Simulation summary

Compound	Symmetry	Case	Theory	Remark	Tantalum-181 hyperfine A-tensor principal value closest to zero [MHz]	Principal ¹⁸¹Ta HFCC (second largest in magnitude) [MHz]	Principal ¹⁸¹Ta hyperfine coupling constant (largest in magnitude) [MHz]
monoclinic HfO2	P2_1/c	Ta at the Hf position adjacent to N at the O position, charge +1, spin 1/2, on the O site with 3 Hf at a mean 2.08 Å, about C1 symmetry, nucleus: Ta with 6 O at 1.94 to 2.17 Å and 1 N at 2.02 Å, part of the defect, 2.02 Å from the atom with the most spin	HSE	transition-metal guests' couplings missed their lab check; this charge is never the stable one; the PAW potential made test molecules' isotropic parts too large; the isotropic part lacks core polarization; in a test radical the isotropic part was over 25% off the all-electron value	-69.1	-73.2	-81.3